When a (001)-oriented γ-TiCu surface in P4/nmm, #129 (5.8 Å film) is calculated with PET-OMAD-S (machine-learned potential), the surface energy is 2.60 J/m^2.

When a (100)-oriented PtPdGeSi surface in Pmn2_1, #31 (3.6 Å film) is calculated with DFT (r2SCAN) (remark: doubtful: it includes the strain energy of another functional's geometry), the surface energy is 1.05 J/m^2.

When a (110)-oriented Ni3Zn2Ga surface in P4/mmm, #123 (7.9 Å film) is calculated with MACE-MPA-0 (machine-learned potential), the surface energy is 1.39 J/m^2.

When a (110)-oriented α-iron surface (11.9 Å film) is calculated with DFT (PBE) (remark: doubtful: it includes the strain energy of another functional's geometry), the surface energy is 2.50 J/m^2. When Fe (α (bcc), Im-3m) is measured, the mean surface energy is 2.2 J/m².

When the (110) surface of TaVC2 in P4/mmm (10.8 Å film) is calculated with DFT (LDA) (remark: doubtful: it includes the strain energy of another functional's geometry), the surface energy is 1.84 J/m^2.

We ran MACE-MPA-0 (machine-learned potential) on a (010)-oriented ordered PtGe0.5Si0.5 surface in P2_1/m, #11 (3.7 Å film) and found that its surface energy is 0.88 J/m^2.

We ran MACE-MPA-0 (machine-learned potential) on a (11-20)-oriented ordered Cd0.5Zn0.5O surface in R3m, #160 (3.4 Å film) and found that its surface energy is 0.55 J/m^2.

When the (110) surface of TiTaSi4 in F222 (4.1 Å film) is calculated with AM05 (remark: doubtful: it includes the strain energy of another functional's geometry), the surface energy is 2.30 J/m^2.